Computed values

We ran DFT-PBEsol on Na replacing Ti (NaTi) in B11 TiAg (1 of 16 replaced) and found that its ΔE$_{sub}$ is 2.66 eV.
When Mg$_{5}$VRh$_{6}$ in Cmmm is calculated with vdW-DF-C09 (remark: doubtful: it includes the strain energy of another functional's geometry), the E$_{f}$ is -0.46 eV/atom.
We ran TASK on Gd replacing Ti (GdTi) in cubic strontium titanate (dopant: Gd, 25%) and found that its total magnetization of the cell is 6 μ_B and its maximum atom-resolved spin moment is 6.591 μ_B.
When HfTa$_{5}$Mo$_{4}$ (1 1 0) in P4/mmm (6.8 Å thick film) is calculated with DFT-r2SCAN, the work function Φ is 4.67 eV.
When a neutral Cu-on-Al antisite (next to 2 Al, 4 Cu and 6 Ta) in Ta3WCu4Al4 in Cm (36-atom cell, from the pure elements) is calculated with DFT-HSE06 (remark: doubtful: it includes the strain energy of another functional's geometry), the defect formation enthalpy ΔH$_{f}$ is 1.27 eV.
When BaOsF$_{6}$ (11$\bar{2}$0) in R$\bar{3}$ (11.2 Å thick film) is calculated with DFT-PBEsol, the work function Φ is 5.22 eV.
We ran DFT (LDA) on the (001) surface of Ir2Si in Pnma (11.5 Å film) and found that its near-Fermi-level density of states (DOS, window half-width ≈ 0.2 eV) is 0.642 states/eV per atom.
When neutral Zr on the Ti site (ZrTi) in ZrTiPt$_{2}$Si$_{2}$ in P$\bar{4}$m2 (48-atom host supercell, chemical potentials taken from the elemental phases) is calculated with DFT-HSE06, the defect formation enthalpy ΔH$_{f}$ is -0.33 eV.
When a film with its surfaces parallel to the (101) planes of WRh$_{3}$Al$_{2}$ (thickness ≈ 11 Å, indexed as {301} in the underlying tetragonal cell, Ti substituted for the outermost Al) is calculated with DFT-r2SCAN, the near-Fermi-level density of states (DOS, window half-width ≈ 0.2 eV) is 0.508 states/eV per atom.
We ran PET-OMat-S (machine-learned potential) on the (100) surface of V7Cr in I4/mmm (6.2 Å film) and found that its surface energy is 2.50 J/m2.
When an isolated sheet of InCrS$_{3}$ in Cmc2$_{1}$ (2-layer) is calculated with r2SCAN+rVV10, the maximum atom-resolved spin moment is 2.930 μ_B.
We ran AM05 on the neutral La vacancy (VLa) (next to 1 Sb, 3 Se and 2 Sn) in La$_{4}$SnSbSe$_{2}$ in P2/m (32-atom host supercell, chemical potentials taken from the elemental phases) (remark: doubtful: it includes the strain energy of another functional's geometry) and found that its defect formation enthalpy ΔH$_{f}$ is 3.76 eV.
We ran DFT-r2SCAN on the (100) surface of RaAg2SiSe4 in I222 (10.3 Å film) (remark: doubtful: the cells may differ in a second way, such as a distortion that only some of them made, so their differences needn't come from the stated change) and found that its conduction band minimum below the vacuum level is 3.81 eV.
We ran HSE06+D3(BJ) on an isolated sheet of Ga$_{6}$Te$_{4}$SeS in Cm (2-layer) and found that its calculated band gap is 2.11 eV.
We ran DFT-r2SCAN on Zr$_{4}$GaPN$_{2}$ (11$\bar{2}$0) in P$\bar{6}$m2 (8.3 Å thick film) and found that its work function Φ is 3.08 eV.
When Mg$_{2}$Zn$_{2}$S$_{3}$Te (0 1 0) in Cm (6.0 Å thick film) is calculated with HSE12, the calculated direct band gap is 3.656 eV.